First-principles data

anatase TiO<sub>2</sub>, +0.8% uniaxial strain along [001]; r2SCAN; computed band gap: 2.56 eV [experimental value: unstrained TiO2 (anatase, I41/amd): band gap = 3.28 eV (commercial powder, 9 m2/g)]
Cd<sub>2</sub>InSbO<sub>6</sub> (R3); DSH; computed band gap: 3.41 eV
MgCaZn3Te5 (Imm2); SG4; hole mass (harmonic mean over directions): 0.712 m_e
Al<sub>2</sub>BP<sub>2</sub>As (P3m1), -0.5% biaxial strain in the (10-10) plane; evGW0@r2SCAN; computed band gap: 1.88 eV
Al<sub>2</sub>PAs (P-4m2), -2.4% uniaxial strain along [001]; r2SCAN; energy relative to the unstrained cell: 3.322 meV/atom; uniaxial stress, positive in tension: -1.987 GPa
Mg<sub>2</sub>CdZnTe<sub>4</sub> (P-4m2), +3% biaxial strain in the (110) plane, other dimensions held; WC; energy relative to the unstrained cell: 15.40 meV/atom; mean in-plane stress, positive in tension: 2.326 GPa
BaTiNb<sub>2</sub>O<sub>8</sub> (P-3m1), +3% uniaxial strain along [11-20]; optB88-vdW+U; computed smallest direct gap: 3.199 eV
stannite Cu<sub>2</sub>HgSnSe<sub>4</sub>; PET-OMat-S (machine-learned potential); formation energy: -0.27 eV per atom
NaNbS<sub>2</sub> (P-6m2); PET-MAD-S 1.6 (machine-learned potential); formation energy: -1.45 eV per atom
Rb<sub>2</sub>AuBr<sub>3</sub>Cl (Amm2); r2SCAN+rVV10; density of states within about 0.4 eV of the Fermi level: 0.318 states/eV per atom
Cs4AuHCl2 (P2/m); PBEsol; volume: 40.3 Å³ per atom
Mg<sub>5</sub>InSi (P4/mmm); r2SCAN (remark: doubtful: the k-mesh, or the interpolation on it, may be too coarse); density of states within about 0.2 eV of the Fermi level: 0.305 states/eV per atom